Computed values

1. clean m-HfO$_2$($\bar{1}$11), surface Hf atom (bonded to 6 O, and to O of the adsorbate; 1.1 Å below the adsorbate-free surface's top heavy atom) beside reacted SOCl2 (split into ClOS (on Hf and O) and Cl (on Hf)), adsorbed at an areal density of 0.76/nm²: r2SCAN ΔSCF on r2SCAN+rVV10 geometries (remark: its lab check passed, but had no case like this; its calibration, in a metal, may not carry over; other products may be lower; less sure for a transition metal in a compound) core-level Hf 4f7/2 binding energy (from the vacuum level of the adsorbate-free surface, calibrated to one measured line) 21.80 eV